Ge2SiO6 (C2/c) by r2SCAN (remark: with most of the surface rearranged) => elongation of the equilibrium shape 1.18, flatness of the equilibrium shape 1.049, share of the equilibrium shape on its main form of face 64 %, mean surface energy of the equilibrium shape 0.82 J/m², formation energy of a 5 nm particle -2.036 eV per atom, sphericity of the equilibrium shape 0.84
LiCuIn2Te4 (I-4) by r2SCAN+rVV10 => elongation of the equilibrium shape 1.15, flatness of the equilibrium shape 1, share of the equilibrium shape on its main form of face 47 %, mean surface energy of the equilibrium shape 0.468 J/m², formation energy of a 5 nm particle -0.415 eV per atom, sphericity of the equilibrium shape 0.93
SrEu4O5 (I4/m) by r2SCAN => elongation of the equilibrium shape 1, flatness of the equilibrium shape 1, mean surface energy of the equilibrium shape 0.63 J/m², formation energy of a 5 nm particle -2.910 eV per atom, sphericity of the equilibrium shape 0.81, share of the equilibrium shape on {001} 33 %
Sc5Te8 (C2/m) by r2SCAN+rVV10 => elongation of the equilibrium shape 1.11, flatness of the equilibrium shape 1.03, share of the equilibrium shape on its main form of face 43 %, mean surface energy of the equilibrium shape 0.54 J/m², formation energy of a 5 nm particle -1.225 eV per atom, sphericity of the equilibrium shape 0.92
Sc39N34 (P-3m1) by r2SCAN => elongation of the equilibrium shape 1, flatness of the equilibrium shape 1.634, mean surface energy of the equilibrium shape 2.08 J/m², formation energy of a 5 nm particle -1.792 eV per atom
alpha-anhydrous magnesium sulfate by r2SCAN+rVV10 (remark: with most of the surface rearranged) => elongation of the equilibrium shape 1.01, flatness of the equilibrium shape 1.606, share of the equilibrium shape on its main form of face 82 %, mean surface energy of the equilibrium shape 0.68 J/m², formation energy of a 5 nm particle -2.109 eV per atom, sphericity of the equilibrium shape 0.84
perovskite-type LaRh3B by r2SCAN => elongation of the equilibrium shape 1, flatness of the equilibrium shape 1, share of the equilibrium shape on its main form of face 48 %, mean surface energy of the equilibrium shape 1.857 J/m², formation energy of a 5 nm particle -0.511 eV per atom, sphericity of the equilibrium shape 0.97
La3Nb8O24 (C2/m) by r2SCAN (remark: with most of the surface rearranged) => elongation of the equilibrium shape 1.07, flatness of the equilibrium shape 1.003, share of the equilibrium shape on its main form of face 32 %, mean surface energy of the equilibrium shape 1.03 J/m², formation energy of a 5 nm particle -3.030 eV per atom, sphericity of the equilibrium shape 0.93
Cu6Sn5 (C2/c) by r2SCAN+rVV10 => elongation of the equilibrium shape 1.03, flatness of the equilibrium shape 1.02, share of the equilibrium shape on its main form of face 12 %, mean surface energy of the equilibrium shape 1.09 J/m², formation energy of a 5 nm particle 0.139 eV per atom, sphericity of the equilibrium shape 0.97
ordered HgTe0.2Se0.8 (R3m) by r2SCAN+rVV10 => elongation of the equilibrium shape 1.03, flatness of the equilibrium shape 1, share of the equilibrium shape on its main form of face 51 %, mean surface energy of the equilibrium shape 0.282 J/m², formation energy of a 5 nm particle -0.136 eV per atom, sphericity of the equilibrium shape 0.90
low-pressure magnesium boronitride by r2SCAN => elongation of the equilibrium shape 1.94, flatness of the equilibrium shape 1, share of the equilibrium shape on its main form of face 46 %, mean surface energy of the equilibrium shape 1.36 J/m², formation energy of a 5 nm particle -0.896 eV per atom, sphericity of the equilibrium shape 0.90
FeNi3Be2 (P4/mmm) by r2SCAN => elongation of the equilibrium shape 1, flatness of the equilibrium shape 1, share of the equilibrium shape on its main form of face 53 %, mean surface energy of the equilibrium shape 2.60 J/m², formation energy of a 5 nm particle -0.135 eV per atom, sphericity of the equilibrium shape 0.94
Zr3O2 (R-3c) by r2SCAN => elongation of the equilibrium shape 1.05, flatness of the equilibrium shape 1, mean surface energy of the equilibrium shape 1.70 J/m², formation energy of a 5 nm particle -2.096 eV per atom, sphericity of the equilibrium shape 0.95
LiTa3O8 (C2/c) by r2SCAN => elongation of the equilibrium shape 1.22, flatness of the equilibrium shape 1.1, share of the equilibrium shape on its main form of face 36 %, mean surface energy of the equilibrium shape 1.103 J/m², formation energy of a 5 nm particle -2.937 eV per atom, sphericity of the equilibrium shape 0.92
PbSc2O2 (I4/mmm) by r2SCAN+rVV10 => elongation of the equilibrium shape 1.02, flatness of the equilibrium shape 1, share of the equilibrium shape on its main form of face 53 %, mean surface energy of the equilibrium shape 1.02 J/m², formation energy of a 5 nm particle -2.573 eV per atom, sphericity of the equilibrium shape 0.91
calcium metagermanate (CaGeO3) (C2/c) by r2SCAN => elongation of the equilibrium shape 1.25, flatness of the equilibrium shape 1.14, share of the equilibrium shape on its main form of face 26 %, mean surface energy of the equilibrium shape 0.839 J/m², formation energy of a 5 nm particle -2.399 eV per atom, sphericity of the equilibrium shape 0.91